DFT results

Formula & Space group & Case & Method & Mean atomic volume [A^3/atom] \\
\hline
Cd$_3$MgS$_4$ & P$\bar{4}$3m, cubic & -0.8% biaxial strain in the (001) plane & GGA-PBEsol & 24.0 \\
Ge$_3$S$_5$Se$_5$Sn$_2$ & P3m1, trigonal & - & HSE06+D3(BJ) & 21.3 \\